r2SCAN gives the W-Pt compound WPt3 (space group P-3m1) a density of 20.74 g/cm³, an energy above competing phases of 142 meV/atom, a cohesive energy of 6.40 eV/atom and a states at Fermi level of 0.85 per eV per atom.
r²SCAN+rVV10 gives Hf15Ti4C16As4 (space group P6_3mc) a density of 10.66 g/cm³, an energy above competing phases of 89 meV/atom, a cohesive energy of 7.55 eV/atom and a states at Fermi level of 0.22 per eV per atom.
r²SCAN+rVV10 predicts that K2NaY5Bi4Se2 (space group R-3m) has a density of 5.30 g/cm³, an energy above competing phases of 31 meV/atom, a cohesive energy of 4.09 eV/atom and a states at Fermi level of 0.21 per eV per atom.
HSEsol gives Mg11Hg4SnTe16 (magnesium mercury tin telluride) (space group C222) (nonmagnetic calculation) a density of 4.94 g/cm³.
r2SCAN gives Fe5Si2Te2 (space group P4_2/m) a density of 6.50 g/cm³, an energy above competing phases of 295 meV/atom, a cohesive energy of 4.04 eV/atom and a states at Fermi level of 0.37 per eV per atom.
r²SCAN+rVV10 predicts that BeZrTe (space group P-3m1) has a density of 6.01 g/cm³, an energy above competing phases of 241 meV/atom, a cohesive energy of 4.65 eV/atom and a states at Fermi level of 0.71 per eV per atom.
r²SCAN+rVV10 predicts that KLuO2 (potassium lutetium oxide) (space group R-3m) has a density of 6.77 g/cm³, an energy above competing phases of -176 meV/atom and a cohesive energy of 5.85 eV/atom.
r2SCAN predicts that RaCu2ThS4 (radium copper thorium sulfide) (space group P2_1) has a density of 6.33 g/cm³, an energy above competing phases of 91 meV/atom and a cohesive energy of 4.86 eV/atom.
r²SCAN+rVV10 gives In2W2N3 (indium tungsten nitride) (space group P-6m2) a density of 11.25 g/cm³, an energy above competing phases of 18 meV/atom, a cohesive energy of 5.64 eV/atom and a states at Fermi level of 0.16 per eV per atom.
r2SCAN predicts that RbK3Cu4Te4 (rubidium potassium copper telluride) (space group P-3m1) has a density of 4.59 g/cm³, an energy above competing phases of 3 meV/atom and a cohesive energy of 3.03 eV/atom.
r²SCAN+rVV10 predicts that Hg32Be6RuSbSe40 (space group P2) has a density of 7.68 g/cm³, an energy above competing phases of 81 meV/atom, a cohesive energy of 2.34 eV/atom and a states at Fermi level of 0.05 per eV per atom.
r2SCAN predicts that AlIrF6 (aluminum iridium fluoride) (space group P2_1/c) has a density of 6.15 g/cm³, an energy above competing phases of 22 meV/atom and a cohesive energy of 4.68 eV/atom.
r²SCAN+rVV10 gives CsHf12Te4Se4 (space group P4mm) (no spin) a density of 8.57 g/cm³, a cohesive energy of 5.74 eV/atom and a states at Fermi level of 0.35 per eV per atom.
r²SCAN+U+rVV10 gives Cu2PoO4 (space group I4_1/a) a density of 8.51 g/cm³ and an energy above competing phases of -12 meV/atom.
r2SCAN gives SnO2 (tin oxide) (space group Pbcn) a density of 6.95 g/cm³, an energy above competing phases of 11 meV/atom and a cohesive energy of 4.84 eV/atom. When SnO2 (P42/mnm) is measured, the density is 7 g/cm³ (288 to 298 K) and the cohesive energy is 4.76 eV per atom (heats of formation).
r2SCAN predicts that Hf2SnN MAX phase (space group P63/mmc) has a density of 12.24 g/cm³, an energy above competing phases of 65 meV/atom, a cohesive energy of 6.28 eV/atom and a states at Fermi level of 0.37 per eV per atom.
r2SCAN gives Zn2Al (space group I4/mmm) a density of 5.86 g/cm³ and a states at Fermi level of 0.32 per eV per atom.
r2SCAN predicts that NaSbTe3O12·H2O (space group P1) has a density of 4.75 g/cm³, an energy above competing phases of 16 meV/atom and a cohesive energy of 3.78 eV/atom.
r²SCAN+rVV10 gives PaF5 (protactinium fluoride) (space group Cmcm) a density of 6.55 g/cm³, an energy above competing phases of 95 meV/atom and a cohesive energy of 5.83 eV/atom. Measurements on PaF5 (tetragonal, I-42d) find a density of 6.28 g/cm³.
r2SCAN predicts that the Pt-In compound Pt5In3 (space group R3m) has a density of 14.60 g/cm³, an energy above competing phases of 34 meV/atom, a cohesive energy of 4.97 eV/atom and a states at Fermi level of 0.32 per eV per atom.
r²SCAN+rVV10 predicts that Zr5Te6 (zirconium telluride) (space group P-3m1) has a density of 7.14 g/cm³, an energy above competing phases of 21 meV/atom, a cohesive energy of 5.14 eV/atom and a states at Fermi level of 0.50 per eV per atom.
r²SCAN+rVV10 gives Ir(HF2)3 (space group Im-3) a density of 3.82 g/cm³, an energy above competing phases of 91 meV/atom and a cohesive energy of 3.53 eV/atom.
r²SCAN+rVV10 gives K2CaSnSe4 (potassium calcium tin selenide) (space group I-42m) a density of 4.00 g/cm³, an energy above competing phases of 32 meV/atom and a cohesive energy of 3.63 eV/atom.
r2SCAN predicts that Hf10Ge4Si8SbTe (space group Pmmn) has a density of 9.68 g/cm³, an energy above competing phases of 16 meV/atom, a cohesive energy of 5.77 eV/atom and a states at Fermi level of 0.26 per eV per atom.
r2SCAN predicts that Co3Pt (space group P21/m) has a density of 12.75 g/cm³, an energy above competing phases of 97 meV/atom, a cohesive energy of 4.99 eV/atom and a states at Fermi level of 0.81 per eV per atom.
r2SCAN predicts that SrRu2O4 (strontium ruthenium oxide) (space group P2_1/m) has a density of 6.45 g/cm³, an energy above competing phases of 152 meV/atom, a cohesive energy of 5.25 eV/atom and a states at Fermi level of 0.23 per eV per atom.
r²SCAN+rVV10 predicts that BaSb2Te4 (space group R-3m) has a density of 5.91 g/cm³, an energy above competing phases of 96 meV/atom and a cohesive energy of 3.13 eV/atom.
r²SCAN+rVV10 predicts that InAl11Sb12 (space group Pmn21) has a density of 4.38 g/cm³, an energy above competing phases of 2 meV/atom and a cohesive energy of 3.46 eV/atom.
r2SCAN gives BaZr12C9O6 (space group P4/mmm) a density of 6.20 g/cm³, an energy above competing phases of 139 meV/atom, a cohesive energy of 7.35 eV/atom and a states at Fermi level of 0.12 per eV per atom.
r²SCAN+rVV10 predicts that Mg2Sn2AsP3 (space group C2) has a density of 3.71 g/cm³, an energy above competing phases of 2 meV/atom and a cohesive energy of 3.44 eV/atom.
r²SCAN+rVV10 gives Ga2Si5O13 (space group C2/c) a density of 4.96 g/cm³, an energy above competing phases of 140 meV/atom and a cohesive energy of 6.05 eV/atom.
PBEsol predicts that the W-Rh compound WRh (space group Pmma) has a density of 16.49 g/cm³, an energy above competing phases of 27 meV/atom and a states at Fermi level of 0.69 per eV per atom.